{"formula": "InGaZnO4 in the amorphous phase", "case": "In atom (neighbours O at 2.11, 2.16, 2.16, 2.18 and 2.27 Å; nearest metal Zn at 3.05 Å; 2.26 Å from the defect) at an O vacancy (charge +1; the missing O was bonded to 3 In and 1 Ga; nearest metals In at 2.1 Å, In at 2.3 Å, Ga at 2.3 Å, In at 2.5 Å and Ga at 3.4 Å)", "xc": "HSE06 on r2SCAN geometries", "remark": "a learned potential made the glass; it may ionize in a larger cell; this form is never the stable one in HSE06", "net s spin on the atom (in its PAW sphere) [electrons]": 0.033, "net p spin on the atom (in its PAW sphere) [electrons]": 0.012, "net d spin on the atom (in its PAW sphere) [electrons]": 0.004}
{"formula": "Cu(111) + 9.1 Br/nm² (adsorbed on the bare surface)", "case": "A = 0.66 nm² per surface cell", "xc": "r2SCAN+rVV10", "remark": "a rebuilt layer, which a real surface needn't reach; from a provisional projection", "mean ICOHP of the intact back bonds to Cu before the modification (lifted surface Cu bonded to 4 Br of the added atoms) [eV]": -0.91, "mean ICOHP of the intact back bonds to Cu after the modification (lifted surface Cu bonded to 4 Br of the added atoms) [eV]": -0.64}
{"formula": "Si (silicon)", "case": "C_i–C_Si complex, charge-state-specific ground-state geometry", "xc": "HSE06 hybrid DFT", "relaxation volume (charge -1, Fermi level at the valence band top) [Å³]": -8.9, "relaxation volume (charge -1, Fermi level at the conduction band bottom) [Å³]": -6.1, "slope of the formation energy with tensile biaxial strain in the (001) plane (charge -1, Fermi level at the valence band top, minimum over orientations) [meV/%]": -35, "slope of the formation energy with tensile biaxial strain in the (001) plane (charge -1, Fermi level at the valence band top, maximum over orientations) [meV/%]": 275, "slope of the formation energy with tensile strain under uniaxial stress along [110] (charge -1, Fermi level at the valence band top, minimum over orientations) [meV/%]": -16, "slope of the formation energy with tensile strain under uniaxial stress along [110] (charge -1, Fermi level at the valence band top, maximum over orientations) [meV/%]": 130}
{"formula": "α-cristobalite SiO2(101) with 4.9 single silanols per nm²", "case": "C atom (in C4H13HfN2O; bonded to 3 H and N; C-N 1.45 Å) of the adsorbed product of the step O-Hf(C5H5)(NMe2)2* + H2O → O-Hf(NMe2)2(OH)* + CpH (earlier: HfCp(NMe2)3 binds at O-H and loses NMe2 as HNMe2), coverage 0.61 per nm²", "xc": "r2SCAN ΔSCF on r2SCAN+rVV10 geometries", "remark": "its lab check passed, but had no case like this; the product may have lower forms", "core-level C 1s binding energy (from the vacuum level of the adsorbate-free surface, calibrated to one measured line) [eV]": 291.53}
{"formula": "amorphous indium gallium zinc oxide (In:Ga:Zn = 1:4:1 in atomic ratio) with interstitial hydrogen", "case": "total charge +1, hydroxyl with metal–O distances 1.89 Å (Ga), 2.35 Å (In), 2.38 Å (Zn), H lying 2.35 Å from the nearest other O", "xc": "r2SCAN meta-GGA", "remark": "a learned potential made the glass; this method's wavenumbers just missed their lab check", "harmonic O-H stretch wavenumber [cm-1]": 3690, "O-H bond length [Å]": 0.970, "Bader charge of H [e]": 0.60}
{"formula": "an isolated pair of neutral Ga and Ru atoms", "case": "lowest electronic state found, head-on collision, by centre-of-mass energy", "xc": "scalar-relativistic Hartree-Fock", "remark": "not checked against measurements", "distance of closest approach (at 1000 eV) [Å]": 0.615, "distance of closest approach (at 3000 eV) [Å]": 0.4436}
{"formula": "crystalline silicon (Fd-3m) with 7.7×10²⁰ cm⁻³ of lead impurities occupying 1.56% of the lattice sites", "case": "neutral dopant in a -43m configuration, repeated periodically, cell clamped at the dopant-free r2SCAN lattice", "xc": "r2SCAN meta-GGA", "remark": "not checked against measurements", "mean nearest-neighbor distance of Pb [Å]": 2.568, "displacement of Pb from the lattice site [Å]": 0.00, "mean nearest-neighbor distance of the replaced atom in the undoped host [Å]": 2.357}
{"formula": "InN (indium nitride)", "case": "C_i defect, at the chemical-potential limit giving the lowest formation energy, Δμ(C) = 0 eV (elemental reference)", "xc": "r2SCAN with HSE06 band edges + a hydrogenic model with r2SCAN's band mass", "remark": "an unsure finite-size correction; a lower state may be missing; not checked against measurements", "formation energy with Fermi level at valence band top (charge +3) [eV]": -0.05, "formation energy with Fermi level at valence band top (charge +2) [eV]": 0.58, "formation energy with Fermi level at valence band top (charge +1) [eV]": 1.24, "formation energy with Fermi level at valence band top (charge 0) [eV]": 1.91}
{"formula": "Ta3Be2", "sg": "P4/mbm", "case": "monocrystalline with (100) top facet, current flow along [001], zero surface specularity", "xc": "r2SCAN + a Boltzmann size-effect model", "remark": "not checked against measurements; its bulk resistivity comes from a calculation that missed its lab check; the phonons aren't converged", "thin-film resistivity at 295 K (5 nm thick) [μΩ cm]": 26.6, "thin-film resistivity at 295 K (10 nm thick) [μΩ cm]": 23.9, "thin-film resistivity at 295 K (20 nm thick) [μΩ cm]": 22.6}
{"formula": "6-atom Cu cluster on bare Ta-terminated θ-TaN(0001)", "case": "most stable isomer not lying flat on the surface", "xc": "DFT (PBEsol)", "shortest Cu-Cu distance within the cluster [Å]": 2.33, "shortest distance to a surface Ta atom [Å]": 2.47, "net Bader charge on the cluster [e]": -1.85, "net Hirshfeld spin moment on the cluster [μB]": 0.0, "adhesion energy against the free cluster frozen in this shape (positive if bound) [eV]": 13.61}
{"formula": "cyclo[C(CH2CH3)(SiH3)CHCHCHCH] adsorbed on Ni/Si-terminated NiSi(111)", "xc": "rev-vdW-DF2", "remark": "this method missed its lab check on binding energies; some starts fell apart, so it may be short-lived", "harmonic free energy of adsorption at 10 Pa (200 °C) [eV]": -0.25, "harmonic free energy of adsorption at 10 Pa (300 °C) [eV]": 0.07, "harmonic free energy of adsorption at 10 Pa (400 °C) [eV]": 0.38}
{"formula": "aqueous Ge–Si oxidation reaction between H2O2 and the Ge(SiH3)2(OH)–SiH3 molecular cluster model of SiGe", "case": "extra explicit H2O: 3, etchant: 1 mol/L, reaction type: multistep oxidation", "xc": "LC-ωPBE-D3(BJ)/SMD//B3LYP-D4", "remark": "this method missed its lab check; ωB97M-V's barriers for Ge and SiGe are far above those from measured etch rates", "Gibbs energy barrier at 25 °C (largest rise from the reactants or any minimum reached first) [kJ/mol]": 142.9, "log10 of the Eyring rate per bond in s⁻¹ (25 °C, 1 mol/L of etchant)": -12.2}